Simulation summary

We ran LAK on r²SCAN geometries on a Zn atom (bonded to 5 O at 1.95 to 2.46 Å) in In-Ga-Zn oxide (amorphous, 2:1:2 metal atomic ratio) (no defects, quench #7) (remark: such values missed their lab check; a learned potential made the glass) and found that its quadrupole coupling C_Q of ⁶⁷Zn is 22.8 MHz.
When the gas-phase ligand exchange WH3(O)Cl + SiH4 → WH4(O) + SiH3Cl is calculated with ωB97M-V//ωB97X-D3(BJ), the Eckart tunneling factor at the highest transition state (100 °C) is 1, the Eckart tunneling factor at the highest transition state (200 °C) is 1, the Eckart tunneling factor at the highest transition state (300 °C) is 1 and the Eckart tunneling factor at the highest transition state (400 °C) is 1.
We ran DD-PBE0 on HSE06 geometries on a complex of a Cl dopant on an O site and an Y dopant on an Al site (Cl<sub>O</sub>–Y<sub>Al</sub>) in sapphire (alumina) (charge +2, spin 1/2, about C1 symmetry, nucleus: Al with 5 O at 1.78 to 2.02 Å, 2.37 Å from the atom with the most spin) and found that its quadrupole coupling eQVzz/h of ²⁷Al is -8.24 MHz and its net spin on the atom (in its Voronoi cell) is -0.004 electrons.
When one impact of a neutral 25 eV Xe atom on bare TiN(100) surface (along the surface normal, targeted 0.1 Å off the highest Ti atom, path 0.10 Å from Ti (0.2 Å deep) and 0.10 Å from N (2.2 Å deep), 0 K slab, depth zero at the host's highest atom, positive downward) is calculated with r²SCAN molecular dynamics (remark: one trajectory, not a mean), the gain in potential energy (at 61.8 fs) is 12.61 eV, the gain in potential energy (at 102.6 fs) is 17.79 eV, the gain in potential energy (at 157.2 fs) is 7.23 eV, the gain in potential energy (at 177 fs) is 5.93 eV, the gain in potential energy (at 196.6 fs) is 6.88 eV and the gain in potential energy (at 234.9 fs) is 6.84 eV.
When the reaction Si-H* + Sn(iPr)(NMe2)3 → Si-Sn(iPr)(NMe2)2* + HNMe2 (ligand exchange on a hydrogen-ended surface) on Si(100)-(2×1), with one H on each dimer atom (1.18 nm² cell) is calculated with HSE06-D3(BJ)//r²SCAN+rVV10 (remark: not checked against measurements; includes a rearrangement after desorption), the desorption energy of the gaseous product is -0.43 eV.
We ran transition-state theory on RPBE with PBEsol's prefactor on a single lead atom on the (110) face of rhodium (remark: the same calculation in r2SCAN+rVV10 missed its lab check on barriers; the prefactor is assumed, and may be tenfold off) and found that its rate per path of exchange with a surface atom (25 °C) is 0.00063 s⁻¹, its rate per path of exchange with a surface atom (100 °C) is 0.73 s⁻¹, its rate per path of exchange with a surface atom (250 °C) is 2300 s⁻¹ and its rate per path of exchange with a surface atom (400 °C) is 200000 s⁻¹.
We ran PBE0-D3(BJ)/SMD//B3LYP-D4 on the aqueous cleavage of the Si-Si bond of SiH<sub>2</sub>(NH<sub>2</sub>)-SiH<sub>3</sub> (a cluster model of silicon-rich nitride) by HF<sub>2</sub>⁻ (3 additional explicit H₂O, etchant at 1 mol L⁻¹, associative reaction path) (remark: this method missed its lab check; the change with temperature is unreliable) and found that its log10 of the Eyring rate per bond in s⁻¹ (80 °C, 1 mol/L of etchant) is 4.7.
When a Ca dopant on a Li site (Ca<sub>Li</sub>) in ferroelectric lithium tantalate (R3c, no. 161) is calculated with DD-RSH-CAM (remark: this charge state isn't settled), the distance from the Ca atom to its nearest neighbour, O (charge +1) is 2.18 Å, the displacement of the Ca atom from the lattice site (charge +1) is 0.28 Å, the distance from the Ca atom to its nearest neighbour, O (charge 0) is 2.19 Å and the displacement of the Ca atom from the lattice site (charge 0) is 0.22 Å.
When O<sub>3</sub> on clean ZrN(100) (molecular adsorbate, areal density 0.73 nm⁻²) is calculated with vdW-DF2 (remark: at best metastable, as a reacted form is lower in r2SCAN+rVV10), the shortest bond from adsorbate O to surface Zr is 2.30 Å.
We ran HSE06 on r²SCAN geometries on an O atom (bonded to 4 Zn; 3.41 Å from the defect) at an O vacancy (charge 0; the missing O was bonded to 1 Ga and 3 Zn; nearest metals Zn at 1.4 Å, Ga at 1.7 Å, Zn at 1.9 Å, Zn at 2.4 Å and Zn at 3.4 Å) in amorphous Ga-Zn oxide (Ga:Zn = 1:2) (remark: such values missed their lab check; a learned potential made the glass) and found that its quadrupole coupling C_Q of ¹⁷O is 3.96 MHz.
When the elementary step BH<sub>3</sub>* → BH<sub>2</sub>* + H* on Cl-covered Ir(111) with 7.8 preadsorbed Cl atoms per nm² (cell cross-section 1.03 nm^2) is calculated with r²SCAN+rVV10//rev-vdW-DF2 (remark: the same calculation in rev-vdW-DF2 missed its lab check on clean surfaces' barriers; the search may have missed a lower arrangement of the layer; the saddle is mainly another motion than the bond's breaking; the clean surface's value is doubtful; further bonds break past the saddle), the energy of the transition state less that on the clean surface, both relative to the gas is 1.27 eV.
When a single O atom inserted into amorphous Ta<sub>36</sub>Si<sub>14</sub>N<sub>50</sub> (one structural model, energetically preferred site, distances to Ta: 2.09, 2.23, 2.26, 2.42 Å) is calculated with DFT-r2SCAN (remark: a most stable site has a host atom moved to another place, and a lower one may have been missed; a learned potential made the glass), the Bader charge of O is -1.32 e, the rough partial volume of O is 1.4 Å³ and the largest displacement of a host atom (one of N) is 2.59 Å.